Calculated properties

compound  space group  theory  result
InWN3  R3c, No. 161  r2SCAN meta-GGA  density 9.335 g/cc; avg. NN distance rNN 1.927 Å; unit-cell edge length a 5.372 Å; lattice constant c 14.55 Å; average distance from the In site to its 6 nearest neighbors 2.281 Å
AgZnSH  R-3m  r2SCAN meta-GGA  density 5.537 g/cc; avg. NN distance rNN 2.046 Å; unit-cell edge length a 3.651 Å; lattice constant c 32.16 Å; average distance from the Ag site to its 6 nearest neighbors 2.540 Å
SrCu2Si  P6_3/mmc, No. 194  r2SCAN meta-GGA  density 5.161 g/cc; avg. NN distance rNN 2.566 Å; unit-cell edge length a 4.128 Å; lattice constant c 10.59 Å; average distance from the Sr site to its 14 nearest neighbors 3.369 Å
IrCuAl2  P4/mmm  DFT (PBEsol)  density 9.780 g/cc; avg. NN distance rNN 2.568 Å; unit-cell edge length a 2.965 Å; lattice constant c 5.981 Å; average distance from the Ir site to its 12 nearest neighbors 2.715 Å
CaAgAs  P63mc  r2SCAN meta-GGA  density 5.548 g/cc; avg. NN distance rNN 2.767 Å; unit-cell edge length a 4.464 Å; lattice constant c 7.729 Å; average distance from the As site to its 10 nearest neighbors 3.069 Å
Nb3VSi2C2  P3m1, No. 156  r2SCAN meta-GGA  density 6.416 g/cc; avg. NN distance rNN 2.271 Å; unit-cell edge length a 3.167 Å; lattice constant c 12.21 Å; average distance from the Si site to its 12 nearest neighbors 2.894 Å
GaSb2BAs4  P3m1  r2SCAN meta-GGA  density 5.097 g/cc; avg. NN distance rNN 2.421 Å; unit-cell edge length a 3.775 Å; lattice constant c 16.47 Å; average distance from the Sb site to its 4 nearest neighbors 2.892 Å
Ga2Zn  C2/m, No. 12  DFT (PBEsol)  density 6.867 g/cc; unit-cell edge length a 4.883 Å; lattice parameter b 2.786 Å; β (conventional cell) 101.8 degrees; average distance from the Zn site to its 12 nearest neighbors 2.813 Å
Cs2Na2Mg4SbAs3  I4mm  r2SCAN meta-GGA  density 3.401 g/cc; avg. NN distance rNN 2.974 Å; unit-cell edge length a 6.421 Å; lattice constant c 17.90 Å; avg. distance from Sb to its 4 NNs 2.961 Å; avg. distance from As to its 4 NNs 2.688 Å
Cu3AuZn4  P4/mmm  r2SCAN meta-GGA  density 10.17 g/cc; avg. NN distance rNN 2.558 Å; unit-cell edge length a 2.984 Å; lattice constant c 11.91 Å; average distance from the Cu site to its 12 nearest neighbors 2.665 Å
NbPdSi  P-62m  r2SCAN meta-GGA  density 8.331 g/cc; avg. NN distance rNN 2.511 Å; unit-cell edge length a 6.422 Å; lattice constant c 3.808 Å; average distance from the Nb site to its 11 nearest neighbors 2.838 Å
Cs2Sn2Te5S  P1  DFT (PBEsol)  density 4.946 g/cc; avg. NN distance rNN 2.828 Å; unit-cell edge length a 7.697 Å; lattice parameter b 7.773 Å; lattice constant c 8.109 Å; average S nearest-neighbor distance 2.434 Å
Y2AgGe  Amm2  r2SCAN meta-GGA  density 6.155 g/cc; avg. NN distance rNN 2.913 Å; unit-cell edge length a 4.289 Å; lattice parameter b 4.110 Å; lattice constant c 10.97 Å; average distance from the Ag site to its 9 nearest neighbors 3.016 Å
TaNi3  Pm-3m, No. 221  r2SCAN meta-GGA  density 12.22 g/cc; avg. NN distance rNN 2.579 Å; unit-cell edge length a 3.647 Å; average distance from the Ni site to its 12 nearest neighbors 2.579 Å
KGaSSe  C2/m, No. 12  r2SCAN+rVV10  density 3.567 g/cc; avg. NN distance rNN 2.566 Å; unit-cell edge length a 12.54 Å; lattice parameter b 3.607 Å; lattice constant c 10.37 Å; β (conventional cell) 119.2 degrees
Zr2TaN3  Immm, No. 71  r2SCAN meta-GGA  density 9.743 g/cc; avg. NN distance rNN 2.238 Å; unit-cell edge length a 3.189 Å; lattice parameter b 4.521 Å; lattice constant c 9.586 Å; average distance from the Ta site to its 6 nearest neighbors 2.237 Å